α-cristobalite SiO2(101) with a single-silanol density of 4.9 nm⁻², band of the Si-O stretch of OH bonded to Si (mixed with the motion of the slab's own bonds; bend of OH bonded to Si; 2 modes per cell) at the reacting site before the step O-SiMe3* + MgCp2 → O-Mg(C5H5)* + Si(C5H5)Me3 (earlier: SiMe3(NMe2) binds at O-H and loses NMe2 as HNMe2), cell area 1.6 nm² / DFT-PBEsol (remark: such values missed their lab check in r2SCAN+rVV10) / intensity-weighted average harmonic wavenumber 954 1/cm